Measurements on ZnTe (F-43m) find a band gap of 2.25 eV (zinc blende).
Task: estimate the GGA-PBE result for cubic ZnTe [F4̄3m].
Answer: calculated max. energy gap near E_F 1.125 eV and calculated E_gap (HOMO-LUMO) 1.125 eV